First-principles data

NH₄AgMoS₄ (space group No. 82) by r2SCAN meta-GGA (remark: signs depend on the cell's orientation) → second-order nonlinear coefficient d14 -33.5 pm/V, second-order nonlinear coefficient d31 -7.47 pm/V
BaAg₂SiSe₄ (space group No. 121) by r2SCAN meta-GGA (remark: signs depend on the cell's orientation) → second-order nonlinear coefficient d14 -9.95 pm/V